Simulation summary

compound	system	functional	remark	result
perovskite SrHfO3 with 1 Al for Hf and 1 F for O in 8 formula units	lowest arrangement found, stress-free, space group P1, pseudocubic axes a ≤ b ≤ c, single domain at 0 K and fixed strain	LDA	the same calculation in r2SCAN+rVV10 missed its lab check	average static dielectric constant 27.4; static dielectric constant ε0 in the a direction 26.5; static relative permittivity along the b axis 25.9; c-axis static dielectric constant 29.9
low-density a-InGaZnO4 model with ρ = 5.53 g·cm⁻³	O atom (bonded to 2 In and 2 Zn; 3.40 Å from the defect) at interstitial H (charge +1; as a hydroxyl; nearest metals Zn at 2.4 Å, Ga at 2.5 Å, Ga at 2.5 Å, In at 2.6 Å and In at 3.0 Å)	HSE06 on r2SCAN geometries	such values missed their lab check; a learned potential made the glass	NQCC C_Q for ¹⁷O -1.64 MHz
gas-phase dissociative ionization e⁻ + MoCl3(NCMe) → MoCl3⁺ + MeCN + 2 e⁻	NCMe: acetonitrile	B2GP-PLYP-D3(BJ)//ωB97X-D3(BJ)	not checked against measurements	thermodynamic threshold energy at 0 K 9.68 eV
NH2/H-terminated Si(100)-(2×1) (one of each per dimer, all NH2 on the same side of the dimer row)	reacted HCl (split into Cl (with no bond to the surface) and H (on N)), adsorbed at a surface density of 0.85 × 10¹⁴ per cm²	r2SCAN on r2SCAN+rVV10 geometries	other products may be lower	ΔVL on adsorption with respect to the adsorbate-free substrate -0.04 eV
OH-terminated wz-CoO(0001), 5.7 bridge-bonded OH per nm², a model for cobalt's native oxide	reaction Ru(dmbd)(CO)3 → C9H9O3Ru* + H* (by C-H scission; Ru(dmbd)(CO)3 = tricarbonyl(2,3-dimethylbutadiene)ruthenium), 1.40 nm² slab cell, gas phase at 10 Pa	transition-state theory on r2SCAN+rVV10	this method missed its lab check on sticking probabilities; a lower path may exist; with estimated vibrations	log10(A / s⁻¹) for the reaction from the adsorbed state at 250 °C 11.8; decadic logarithm of the rate coefficient in s⁻¹ for reaction out of the adsorbed state at 250 °C 2.5
amorphous Ga-Zn-O with Ga:Zn = 1:5	Zn atom (neighbours O at 1.93, 1.93 and 1.94 Å; nearest metal Zn at 2.88 Å; 1.83 Å from the defect) at an O vacancy (charge +1; the missing O was bonded to 4 Zn; nearest metals Zn at 1.8 Å, Zn at 2.1 Å, Zn at 2.3 Å, Zn at 2.5 Å and Zn at 3.4 Å)	r2SCAN	not checked against measurements; a learned potential made the glass; the isotropic part lacks core polarization; this form is never the stable one in HSE06	⁶⁷Zn Fermi contact coupling constant 86.0 MHz; principal ⁶⁷Zn HFCC (smallest in magnitude) 79.0 MHz; ⁶⁷Zn hyperfine tensor eigenvalue of second-largest magnitude 82.0 MHz; ⁶⁷Zn hyperfine tensor eigenvalue of greatest magnitude 99.0 MHz
a-In–Ga–Zn–O with cation ratio In:Ga:Zn = 1:3:6	O atom (bonded to 3 In and 1 Ga; to 2 In and 1 Ga without the defect; 3.18 Å from the defect) at an O vacancy holding two H (charge 0; as two H on metals; the missing O was bonded to 1 In, 1 Ga and 2 Zn; nearest metals Ga at 1.8 Å, Zn at 1.8 Å, Zn at 2.5 Å, In at 2.9 Å and Zn at 3.5 Å)	r2SCAN	such values missed their lab check; a learned potential made the glass; includes a lasting rearrangement of the glass	NQCC C_Q for ¹⁷O 1.48 MHz; η (EFG) 0.07
gaseous Si(CH2SiMe3)(OMe)3	name: trimethoxy(trimethylsilylmethyl)silane	binary-encounter-Bethe (BEB) theory on Hartree-Fock orbitals with an ωB97M-V threshold	not checked against measurements	Maxwellian-averaged ionization rate coefficient at an electron temperature of 2 eV 3.9e-16 m³/s; Maxwellian-averaged ionization rate coefficient at an electron temperature of 3 eV 3.9e-15 m³/s; Maxwellian-averaged ionization rate coefficient at an electron temperature of 5 eV 3e-14 m³/s; Maxwellian-averaged ionization rate coefficient at an electron temperature of 10 eV 1.8e-13 m³/s